DFT results

Within r2SCAN+rVV10, the reaction NiCp2 → Ni(C5H5)* + C5H5* (NiCp2 = bis(cyclopentadienyl)nickel) at a full inhibitor layer of butanethiol (bound by BuSH → C4H9S* + ½ H2; 5.6 per nm²) on bare TiN(100) (1.78 nm² cell) (remark: not checked against measurements; from a constrained structure, not a true saddle; the inhibitors move aside, over an unknown barrier; the reference layer relaxed to a lower form) is found to have a ΔE$_{TS}$ (vs. separated reactants) of 6.35 eV, a reaction barrier from the adsorbed state of 6.75 eV and a transition-state energy difference between the inhibited and uninhibited surfaces (inhibited − uninhibited, each at its best site) of 7.75 eV. Within transition-state theory on optB88-vdW//r2SCAN+rVV10, the reaction Mo(PhEt)2 → Mo(PhEt)* + PhEt (Mo(PhEt)2 = bis(ethylbenzene)molybdenum) on α-cristobalite SiO$_{2}$(101) slab with 4.9 Si-H terminations per nm² of surface (1.63 nm² cell, gas at 10 Pa) (remark: r2SCAN+rVV10 missed its lab check on sticking probabilities; a lower path may exist; from a constrained structure, not a true saddle; with estimated vibrations) is found to have an Arrhenius activation energy referenced to the adsorbed state at 250 °C of 2.46 eV, a log10[k(250 °C)/s⁻¹] for the adsorbed precursor state reacting of -9.9 and a log10 of the reaction probability per impingement at T = 250 °C of -21.1. Within rev-vdW-DF2//r2SCAN+rVV10, the reaction Ru(chd)(CO)2* + H2 → RuH(CO)2(chd·H)* (and then RuC8H10O2 leaves to the gas) on amorphous HfO2 with 6.7 OH per nm², carrying the product of Ru(chd)(CO)3 → Ru(chd)(CO)2* + CO (1.19 nm² cell) (remark: not checked against measurements; a higher saddle may lie on the way; a lower path may exist; one patch of a glass that a learned potential made) is found to have a reaction barrier from the adsorbed state of 0.73 eV and a ΔE$_{TS}$ (vs. separated reactants) of 0.64 eV.